Computed values

formula, symmetry, system, theory, remark, result
NaMgAgF6, P312, -, r2SCAN meta-GGA, -, heat of formation -2.38 eV per atom
Pb5SnSiC, I-4, -, SOGGA, doubtful: it includes the strain energy of another functional's geometry, heat of formation 0.71 eV per atom
wurtzite BeTe, -, -, rSCAN, -, heat of formation -0.48 eV per atom
AlIn5P4Sb2, P3m1, +0.75% uniaxial deformation along [1-100], vdW-DF3-opt1, -, calculated E_gap 0.00 eV
PbSn2Si5, P-42m, "under uniaxial strain of -2.25% in the [001] direction, other dimensions fixed", r²SCAN+SOC, -, elastic strain energy 4.494 meV/atom; axial stress under uniaxial loading (tensile positive) -2.500 GPa
SiBiSe3, R-3, -, rVV10, -, lowest ω_opt(Γ) (< 0 if imaginary) 28.63 cm⁻¹
ZrBi2SrO6, R3, -, SevenNet-0 (machine-learned potential), -, heat of formation -2.21 eV per atom
Cu2ZnPbSe4, I-4, at 2 GPa, HISS, -, mean atomic volume 23.0 Å³ per atom